First-principles data

## In5Cl3I2 (C2/m), (010) surface, 7.2 Å film
r²SCAN results
remark: doubtful: the cell's symmetry or starting geometry may have kept it from a lower structure
conduction band minimum below the vacuum level: 3.88 eV

## TlHClBr (Cm), (010) surface, 10.0 Å film
HLE17 results
conduction band minimum below the vacuum level: 2.69 eV

## Sb2SeTe2 (P-1), sheet, 1 layer
MGGAC results
conduction band minimum below the vacuum level: 4.19 eV

## cubic BAs (F-43m), (110) surface, 16.9 Å thick
r²SCAN results
conduction band minimum below the vacuum level: 4.72 eV

## Pb2STe (R3m), (11-20) surface, 8.5 Å film
r²SCAN results
conduction band minimum below the vacuum level: 3.32 eV

## Cs2In2As2O (C2/m), (010) surface, 10.8 Å thick
r²SCAN results
conduction band minimum below the vacuum level: 2.78 eV

## GdLuO3 (Pnma), (001) surface, 5.6 Å thick
HSE results
conduction band minimum below the vacuum level: 2.18 eV

## Tl2HfSe3 (P21/m), (010) surface, 5.9 Å thick
BLYP results
conduction band minimum below the vacuum level: 3.50 eV

## SrCoAsO6 (P312), (11-20) surface, 9.7 Å film
r2SCAN+rVV10 results
conduction band minimum below the vacuum level: 6.54 eV

## RbGeVCl6 (P312), (11-20) surface, 9.8 Å thick
HLE16 results
conduction band minimum below the vacuum level: 7.50 eV

## BaYCuSe3 (P21/m), (010) surface, 6.1 Å thick
r²SCAN results
conduction band minimum below the vacuum level: 3.16 eV

## Y2O3, film, in (001) orientation,, ~13 Å thick, outermost Y replaced by Lu
v2-sregTM results
conduction band minimum below the vacuum level: 1.84 eV

## Mg3N2 (P63/mmc), (10-10) surface, 9.0 Å thick
r²SCAN results
conduction band minimum below the vacuum level: 2.76 eV

## MgBeSn2As4 (I-4), (100) surface, 11.6 Å thick
HISS results
conduction band minimum below the vacuum level: 3.66 eV

## ceria (CeO2) (Fm-3m), (111) surface, 6.2 Å thick
r2SCAN+SOC results
conduction band minimum below the vacuum level: 4.47 eV
expt.: CeO2 (Fm-3m): electron affinity 4 eV (from conduction band minimum versus vacuum)

## Hg2Zn3S5 (Imm2), (100) surface, 7.8 Å film
r²SCAN results
conduction band minimum below the vacuum level: 4.26 eV

## GaAl4PAs4 (Cm), (010) surface, 8.0 Å thick
rSCAN results
conduction band minimum below the vacuum level: 4.17 eV

## K2CdGeSe4 (I-42m), (001) surface, 6.8 Å film
r²SCAN results
conduction band minimum below the vacuum level: 5.42 eV

## SrZnO2 (P3121), (10-10) surface, 11.4 Å film
r2SCAN+D3(BJ) results
conduction band minimum below the vacuum level: 2.05 eV

## ZnInPS (R3m), (11-20) surface, 8.0 Å film
r2SCAN+D3(BJ) results
conduction band minimum below the vacuum level: 3.69 eV

## Bi2SSe2, neutral Se monovacancy (V(Se)) (6-fold site) in a sheet, 35-atom supercell
GGA-PBEsol results
remark: doubtful
conduction band minimum below the vacuum level: 4.87 eV

## GaAl4P4As (Cm), (010) surface, 5.8 Å film
HSE results
conduction band minimum below the vacuum level: 4.91 eV

## ZrW2O8, two-dimensional (2D) nanosheet
GGA-PBEsol results
conduction band minimum below the vacuum level: 5.34 eV

## MgZn4S3Te2 (R3m), (11-20) surface, 4.0 Å thick
GGA-PBEsol results
conduction band minimum below the vacuum level: 3.11 eV